DFT results

compound, space group, system, theory, result
trigonal CdZn2Te3, "P3m1, trigonal", -, r²SCAN, calculated band gap 1.29 eV
tetragonal NbIr, "P4/mmm, tetragonal", biaxially strained by -2.4% in the (100) plane, LDA, density of states within about 0.2 eV of the Fermi energy 0.793 states/eV per atom; mean magnitude of the group velocity on the Fermi surface 6.248 10⁵ m/s